Simulation summary

[r2SCAN+rVV10] a-HfO2 with an OH site density of 6.7 sites/nm², trichloro(cyclopentadienyl)hafnium adsorbed on a full inhibitor layer of acetylacetone (enol) (bound by Hacac + OH* → C5H7O2* + H2O; 3.3 per nm²), lateral cell area: 1.19 nm² (remark: one patch of a glass that a learned potential made): shortest distance from the molecule's Cl to the surface's H = 2.59 Å, height of the precursor's Hf above the undisturbed layer's top heavy atom = 1.8 Å, net Bader charge of the adsorbed molecule = 0.00 e
[r2SCAN+rVV10] hydroxylated hexagonal La2O3(0001) (10.0 OH/nm²), MoCl5 adsorbed on a full inhibitor layer of aniline (bound by aniline + OH* → C6H6N* + H2O; 3.3 per nm²), less one molecule per cell,, lateral cell area: 1.20 nm² (remark: the adsorbed precursor is ionized, so this holds only at about one per cell; the slab has a lower form; the surface has many forms, and lower ones may exist): shortest distance from the molecule's Cl to the surface's H = 2.30 Å, height of the precursor's Mo above the undisturbed layer's top heavy atom = 0.0 Å, net Bader charge of the adsorbed molecule = -0.87 e
[r2SCAN+rVV10] disordered RuO2 on Ru(0001) with an OH density of 3.8 nm⁻² (ruthenium native-oxide model), MoCl5 adsorbed on a full inhibitor layer of acetylacetone (enol) (bound by Hacac + OH* → C5H7O2* + H2O; 2.5 per nm²), less one molecule per cell,, lateral cell area: 1.57 nm² (remark: one patch of a glass that a learned potential made): shortest distance from the molecule's Cl to the surface's H = 1.99 Å, shortest distance from the molecule's Mo to the surface's O = 1.77 Å, height of the precursor's Mo above the undisturbed layer's top heavy atom = -1.8 Å, net Bader charge of the adsorbed molecule = -0.38 e
[r2SCAN+rVV10] θ-TaN(0001) terminated by a full layer of NH at the next N sites, MoCl5 adsorbed, lateral cell area: 0.89 nm² (remark: crowded by its periodic images; includes a change of the surface's moments; the adsorbed molecule is an ion): shortest distance from the molecule's Cl to the surface's H = 2.45 Å, elongation of the molecule's most stretched Mo-Cl bond on adsorption = 4 %, net Bader charge of the adsorbed molecule = -0.82 e